Calculated properties

We ran r²SCAN+rVV10 on Cs4OCl2 (space group C2/m) and found that its E_form is -1.8 eV atom⁻¹. When Zr₂TiPd₃ (space group Imma) is calculated with r2SCAN, the E_form is -0.6 eV atom⁻¹. We ran r2SCAN on MgHf₃Ru₂ (space group P4/mmm) and found that its E_form is -0.5 eV atom⁻¹. We ran r²SCAN+U+rVV10 on FeAlBr₆ (space group Cm) and found that its E_form is -0.9 eV atom⁻¹. We ran r²SCAN+rVV10 on Ac₃SbN₂ (space group Cmcm) and found that its E_form is -1.4 eV atom⁻¹. We ran r²SCAN+rVV10 on CsPbPdCl₆ (space group C2) and found that its E_form is -1.3 eV atom⁻¹. When Ni₂Pt₅Si (space group Pbam) is calculated with r2SCAN, the E_form is -0.3 eV atom⁻¹. When CuCoRhS₄ (space group P4₁22) is calculated with r2SCAN, the E_form is -0.5 eV atom⁻¹. When TaNiRhIr (space group Pmmm) is calculated with r2SCAN, the E_form is -0.6 eV atom⁻¹. When Rb₃AuHCl (space group P2₁/m) is calculated with r²SCAN+rVV10, the E_form is -0.9 eV atom⁻¹. We ran r²SCAN+U on Cr₂VO₅ (space group I4₁/amd) and found that its E_form is -2.3 eV atom⁻¹. We ran r2SCAN on MgInGa₃ (space group P2₁/c) and found that its E_form is 0.0 eV atom⁻¹. We ran r2SCAN on Sc6Co2Zn (space group Immm) and found that its E_form is -0.2 eV atom⁻¹. We ran r2SCAN on Sr₃PtIn (space group C2/m) and found that its E_form is -0.6 eV atom⁻¹. When Na₂RhF₅ (space group Cmcm) is calculated with r2SCAN, the E_form is -2.4 eV atom⁻¹. When C₄H₁₂Cl₄FeN (space group Pma2) is calculated with r²SCAN+rVV10, the E_form is -0.5 eV atom⁻¹. When Ba2CuAu6Bi (space group C2/m) is calculated with r2SCAN, the E_form is -0.4 eV atom⁻¹. We ran r2SCAN on BaScBSe₄ (space group P2₁/m) and found that its E_form is -1.4 eV atom⁻¹. When In₄SnTe₇ (space group Pmn2₁) is calculated with r²SCAN+rVV10, the E_form is -0.4 eV atom⁻¹. When Sc₂MnZn₃ (space group P6₃/mmc) is calculated with r2SCAN, the E_form is -0.3 eV atom⁻¹. When Ni4Ir3 (space group I4/mmm) is calculated with r2SCAN, the E_form is 0.1 eV atom⁻¹. We ran r²SCAN+rVV10 on Rb3YSc2Te6 (space group C2/m) and found that its E_form is -1.5 eV atom⁻¹. We ran r2SCAN on Zr₈CuAl₂ (space group P4/mmm) and found that its E_form is -0.2 eV atom⁻¹. When LaAu4Ge (space group Cmcm) is calculated with r2SCAN, the E_form is -0.5 eV atom⁻¹.